Calculated properties

1. TlIBr$_{6}$ (#166): WC (remark: doubtful) orientationally averaged effective hole mass (harmonic average) 0.987 m₀
2. Zr$_{4}$VMo$_{5}$Ir$_{2}$ (#38), shear strain of +2.4% between the [100] and [001] directions: MACE-MPA-0 (machine-learned potential) elastic strain energy 1.828 meV atom⁻¹, τ$_{shear}$ 1.380 GPa
3. Nb$_{5}$W$_{2}$ (#166), lattice fixed to that of V$_{5}$W$_{2}$: DFT (r2SCAN) calculated electronic band gap 0.0 eV
4. cubic perovskite BaSiO$_{3}$: WC average volume per atom 11 A^3/atom
5. Cd$_{4}$HgS$_{4}$Te (#8), (001) biaxial strain, ε = -0.8%: DFT (r2SCAN) elastic strain energy 0.748 meV atom⁻¹, average of the two in-plane principal stresses (tension taken as positive) -0.470 GPa
6. La$_{2}$NiCu (#225): DFT (PBEsol) ΔH$_{f}$ -0.1 eV per atom
7. HfWO5 (Pm): DFT (r2SCAN) cell length a 3.877 Å, b-axis length 3.794 Å, lattice constant c 6.543 Å, D$_{calc}$ 7.715 g/cm³, average nearest-neighbor distance ⟨d$_{NN}$⟩ 1.893 Å
8. Y$_{2}$ScRu$_{9}$ (#166), lattice fixed to that of Y$_{2}$ScFe$_{9}$: DFT (r2SCAN) density of states N(E) averaged over approximately E$_{F}$ ± 0.4 eV 1.046 states/eV per atom, spin polarization near E$_{F}$ -2.84 %, largest local spin magnetic moment μ$_{spin}$ 0.618 μB
9. Zr$_{4}$Ti$_{4}$CdAg$_{3}$ (#107): SevenNet-l3i5 (machine-learned potential) ΔH$_{f}$ -0.1 eV per atom
10. Ta$_{4}$Nb$_{3}$ (#191): DFT (r2SCAN) bulk modulus K 190 GPa
11. C$_{4}$H$_{4}$N$_{6}$S$_{2}$ (#15), 8 GPa: HSE06+D3(BJ) (remark: doubtful: the cell isn't fully relaxed) electron effective mass m* 2.58 m₀
12. Ag6CdGe (P4/mmm): DFT (PBEsol) ΔH$_{f}$ 0.0 eV per atom
13. Ti$_{2}$Si$_{5}$C$_{7}$ (#160): PBEsol+DMFT largest lasting magnetic moment of any d shell in the paramagnetic regime 0.060 μB, largest instantaneous d-shell magnetic moment 1.469 μB
14. CoNiAl$_{2}$ (#123): hybrid DFT (HSE06) ΔH$_{f}$ -0.6 eV per atom
15. CSi$_{3}$ (#115): hybrid DFT (HSE06) calculated lowest direct bandgap 0.688 eV
16. Ti$_{2}$FeIrCo$_{2}$Al$_{2}$ (#115): DFT (PBEsol) shear sound speed (polycrystalline) 3.207 km s⁻¹, elastic Debye temperature θ$_{D}$ 460.8 K
17. Mo$_{3}$Pt$_{4}$Co (#35), lattice fixed to that of Mo$_{3}$Ru$_{4}$Co: DFT (r2SCAN) elastic Debye temperature θ$_{D}$ 372.5 K
18. WMo$_{2}$CrC$_{4}$ (#8): TM (remark: doubtful: it includes the strain energy of another functional's geometry) ΔH$_{f}$ -0.1 eV per atom
19. W, uniaxial ε_[111] = -2.25%, ε$_{⊥}$ = 0: DFT (LDA) (remark: doubtful: the pseudopotential, basis or grid may have caused an error) density of states N(E) averaged over approximately E$_{F}$ ± 0.2 eV 0.580 states/eV per atom
20. InGa$_{2}$AlP$_{4}$ (#111): SOGGA11 ΔH$_{f}$ -0.4 eV per atom
21. Ti$_{3}$PtS$_{6}$Se$_{2}$ (#156): r²SCAN+D3(BJ) D$_{calc}$ 4.713 g/cm³, average nearest-neighbor distance ⟨d$_{NN}$⟩ 2.434 Å, cell length a 3.477 Å, lattice constant c 23.19 Å, average nearest-neighbor distance at the 6-coordinate Ti site 2.451 Å
22. scheelite-type ZrSiO$_{4}$: CAM-B3LYP calculated electronic band gap 9.4 eV; vs experiment: ZrSiO4 (amorphous): band gap = 6.0 eV
23. In$_{2}$Ga$_{5}$P$_{7}$ (#160), ε_[0001] = +4.5%, uniaxial: GFN1-xTB (tight binding) average volume per atom 24 A^3/atom
24. Co$_{4}$RhNiAl$_{6}$ (#44), ε_[001] = +1%, uniaxial: HSE12s calculated electronic band gap 0.0 eV